DFT results

PBEsol gives Al5PAs3Sb (Imm2) (Imm2-ordered, unlike-pair fraction 40%) a volume of 23.5 Å³ per atom. LDA gives NpCo2 (Fd-3m) (under biaxial strain of +0.75% in the (001) plane) (remark: doubtful) an energy relative to the unstrained cell of 1.080 meV/atom and a mean in-plane stress, positive in tension of 1.764 GPa.